We ran r²SCAN on V12RhPt3 (Pmmm) and found that its vanadium 3d occupation number per atom is 3.9, its centre of gravity of the occupied V 3d states with respect to the Fermi energy is -1.87 eV, its rhodium 4d occupation number per atom is 8.2, its centre of gravity of the occupied Rh 4d states with respect to the Fermi energy is -3.75 eV, its platinum 5d occupation number per atom is 8.7 and its centre of gravity of the occupied Pt 5d states with respect to the Fermi energy is -4.93 eV. When Sc5Sn2Si2 (Cmce) is calculated with r²SCAN, the scandium 3d occupation number per atom is 1.9, the centre of gravity of the occupied Sc 3d states with respect to the Fermi energy is -1.64 eV, the tin 5s occupation number per atom is 1.5, the centre of gravity of the occupied Sn 5s states with respect to the Fermi energy is -7.39 eV, the tin 5p occupation number per atom is 3.3 and the centre of gravity of the occupied Sn 5p states with respect to the Fermi energy is -2.02 eV. When Mg3Pt12Sb (P4/mmm) is calculated with r²SCAN, the stiffness coefficient c11 is 285 GPa, the stiffness coefficient c12 is 179 GPa, the stiffness coefficient c13 is 167 GPa, the stiffness coefficient c33 is 280 GPa, the stiffness coefficient c44 is 82.5 GPa and the stiffness coefficient c66 is 108 GPa. We ran r²SCAN on La2Sc2Sn2O (I4/mmm) and found that its reflectance at a wavelength of 450 nm is 39 %, its reflectance at a wavelength of 550 nm is 40 %, its reflectance at a wavelength of 633 nm is 46 % and its reflectance at a wavelength of 650 nm is 47 %. We ran r²SCAN on Mg5Ag2In4 (Pbam) and found that its E_f is -0.15 eV/atom. When Pt4Au5 (I4/mmm) is calculated with r²SCAN, the CIELAB lightness is 84, the a* is 0.00, the CIE b* is 4 and the CIE 1976 a,b chroma is 4. When YMnAu4 (P4/mmm) is calculated with r²SCAN, the Fermi-level density of states g(E_F) in the presence of SOC is 0.31 per eV per atom. We ran r²SCAN on YFe2AlC (Cmcm) and found that its maximum spin moment within an atomic sphere is 1.96 μ_B and its energy of the lowest competing magnetic order relative to the lowest altermagnetic order is -159 meV per magnetic atom. We ran r²SCAN on HfMnNiAl5 (I4mm) and found that its unscreened intraband plasma energy is 3.39 eV, its unscreened plasma energy (minimum over polarisation directions) is 2.74 eV, its first (lowest) plasmon energy is 17.16 eV, its α_s (opaque sample) is 44 %, its luminous transmittance of a 10 nm thick film is 20 % and its spectral width of the hyperbolic regime is 0.00 eV. When LiSrSeBr (R-3m) is calculated with r2SCAN+rVV10, the VB1–VB2 splitting is 0.00 eV. When Na2UTiO6 (R3) is calculated with HSE, the computed band gap is 4.05 eV. We ran r²SCAN on La4Pd5Pt2 (P2/m) and found that its stiffness coefficient c44 is 27.0 GPa, its stiffness coefficient c55 is 24.1 GPa, its stiffness coefficient c66 is 22.3 GPa, its stiffness coefficient c15 is -2.6 GPa, its stiffness coefficient c25 is -0.5 GPa and its stiffness coefficient c35 is 0.6 GPa. When CaY6S8 (Fm-3m) is calculated with r²SCAN, the yttrium 4d occupation number per atom is 2.1, the sulfur 3p occupation number per atom is 4.8 and the centre of gravity of the occupied S 3p states with respect to the Fermi energy is -4.84 eV. We ran HSE on Rb2NpW3O12 (R-3m) and found that its computed E_g^dir is 2.36 eV. When TaRhSi (Pnma) is calculated with r²SCAN, the stiffness coefficient c44 is 146 GPa, the stiffness coefficient c55 is 140 GPa and the stiffness coefficient c66 is 166 GPa. We ran r²SCAN on Cu5ZnAl2 (I41/amd) and found that its shortest Cu–Al bond length is 2.51 angstrom, its shortest Cu–Cu distance is 2.52 angstrom and its shortest Cu–Zn bond length is 2.53 angstrom.